Simulation summary

crystal & system & theory & mean nearest-neighbor separation [Å] & z$_{max}$ − z$_{min}$ of the atomic positions [Å] & first-neighbor distance from a substitutional site to the film's host atoms [Å] \\
\hline
Co$_2$Ge & (100) surface slab, t ≈ 7 Å, outermost Co atoms replaced with Ir & DFT-PBEsol & 2.329 & 6.709 & 2.411 \\